Compound; Symmetry; System; Functional; Remark; Result
Y-Mg-Co-Ni compound Y₂MgCo₅Ni₄; No. 8; -; r²SCAN; -; B0 133 GPa
F1 O4 Sr2 V1; No. 2; -; r2SCAN+rVV10; -; calculated band gap Eg 4.2 eV
Br1 O6 P2 Pm1; No. 4; -; r2SCAN+rVV10; 4f moments left out; net spin moment 0.0 μ_B/atom
copper nickel oxide CuNiO₃; No. 11; -; r²SCAN; -; enthalpy of formation -0.7 eV per atom
V-Mn-Fe compound V₄MnFe₃; No. 123; (118) slab; r²SCAN; -; E_vac − EF 4.0 eV
Mg-Ru compound MgRu₅; No. 12; -; r²SCAN; -; volume per atom 15 Å³ per atom
gold tantalum fluoride Au₂TaF₃; No. 11; non-spin-polarized; r²SCAN; -; volume per atom 17 Å³ per atom
Y-Mn-Fe-Al compound YMn₂Fe₂Al₈; No. 69; -; r²SCAN; -; "maximum local moment m_max 2.72 Bohr magnetons; magnetization 0.52 T; magnitude of the spin polarisation P at the Fermi energy 19 %; ferromagnetic stabilization energy relative to the lowest competing magnetic order 23 meV per magnetic atom"
La-Ag-In compound LaAg₅In₂; No. 12; -; r²SCAN; -; "crystallographic density Dx 8.84 g/cc; energy relative to competing phases 19 meV/atom; cohesive energy 3.12 eV per atom; Fermi-level density of states 0.44 per eV per atom"
wurtsalt ZnZrN2; P3m1; -; QSGW; -; calculated band gap Eg 3.7 eV
ilmenite-type NiMnO₃; No. 148; -; r2SCAN+U; -; volume per atom 9 Å³ per atom
copper platinum ruthenium oxide Cu₂PtRuO₅; No. 1; -; r²SCAN; -; "crystallographic density Dx 7.99 g/cc; energy relative to competing phases 166 meV/atom; cohesive energy 4.48 eV per atom; Fermi-level density of states 0.29 per eV per atom"
Ni-Pd-Cu compound Ni₂Pd₃Cu; No. 164; -; r²SCAN; -; "crystallographic density Dx 10.46 g/cc; cohesive energy 4.24 eV per atom; Fermi-level density of states 0.669 per eV per atom"
Cd1 I2 O1; No. 147; -; r2SCAN+rVV10; -; volume per atom 29 Å³ per atom
TaSiN3; Pc; -; r²SCAN; -; enthalpy of formation -1.2 eV per atom
calcium gadolinium oxide Ca₂Gd₂O₅; No. 12; -; r²SCAN; -; enthalpy of formation -3.5 eV per atom